HSE03 gives the (101) facet of rutile vanadium dioxide in P42/mnm, tetragonal (11.9 Å film) a density of states within about 0.2 eV of the Fermi energy of 0.124 states/eV per atom, a spin polarisation of the electronic states near the Fermi level of 100 % and a maximum local spin moment of 1.190 μ_B.
HSE06 hybrid DFT gives monoclinic Ga2Ca3Ge4 in C2/m, monoclinic a density of states within about 0.2 eV of the Fermi energy of 0.072 states/eV per atom.
vdW-DF-C09 predicts that the (11-20) facet of hexagonal AlCuTi in P-6m2, hexagonal (6.3 Å film) has a density of states within about 0.2 eV of the Fermi energy of 1.026 states/eV per atom.
HSEsol predicts that orthorhombic IrGe4 in Ccce, orthorhombic has a density of states within about 0.2 eV of the Fermi energy of 0.263 states/eV per atom.
DFT-LDA gives the (10-11) facet of rhombohedral Cr7Mo6 in R-3m, rhombohedral (12.3 Å film) a density of states within about 0.2 eV of the Fermi energy of 1.122 states/eV per atom.
HSE06 hybrid DFT predicts that the (010) facet of orthorhombic ZnTa2Ti2 in Fmmm, orthorhombic (8.7 Å film) has a density of states within about 0.2 eV of the Fermi energy of 0.800 states/eV per atom.
HSE06 hybrid DFT gives a (001) film of Ag3Au4La2 (about 7 Å thick (on the ordered crystal's own axes), with Pt for the outermost Au) (remark: doubtful) a density of states within about 0.2 eV of the Fermi energy of 0.399 states/eV per atom.
MVS gives rhombohedral YCaTeSe in R3m, rhombohedral a density of states within about 0.2 eV of the Fermi energy of 0.390 states/eV per atom and an avg. Fermi velocity v_F of 5.836 10⁵ m/s.
HSE12s predicts that the (11-20) facet of trigonal WTaTi in P3m1, trigonal (11.3 Å film) has a density of states within about 0.2 eV of the Fermi energy of 0.834 states/eV per atom.
DFT (PBEsol) gives the (10-10) surface of ZrCoGa in P-62m (19.8 Å film) a density of states within about 0.2 eV of the Fermi energy of 0.770 states/eV per atom.
r2SCAN meta-GGA gives the (110) facet of cubic GaCuHfSc in F-43m, cubic (9.2 Å film) (remark: doubtful) a density of states within about 0.2 eV of the Fermi energy of 0.607 states/eV per atom and a maximum local spin moment of 0.384 μ_B.
HSE06 hybrid DFT predicts that the (001) facet of orthorhombic Rh2B in Pnnm, orthorhombic (7.9 Å film) has a density of states within about 0.2 eV of the Fermi energy of 0.483 states/eV per atom.